* PtCo₈Nb₃ in P3m1: DFT (r2SCAN) N_4d(EF) of Nb in states/(eV·Nb atom) 1.07, N_3d(EF) of Co in states/(eV·Co atom) 0.88, N_5d(EF) of Pt in states/(eV·Pt atom) 0.34
* IrMnLi₄O₆ in C2: r2SCAN+U ΔHf -1.9 eV atom⁻¹
* Al₆AgCa in P4/mmm: DFT (r2SCAN) bulk elastic modulus 72 GPa
* Cs3SnSb3 in Cm: r2SCAN+rVV10 Cs 5p electron count per atom (filled states) 6.0, barycentre of the filled part of the Cs 5p band referenced to the Fermi energy -10.23 eV, Sn 5s electron count per atom (filled states) 1.6, barycentre of the filled part of the Sn 5s band referenced to the Fermi energy -7.03 eV, Sn 5p electron count per atom (filled states) 2.6, barycentre of the filled part of the Sn 5p band referenced to the Fermi energy -2.72 eV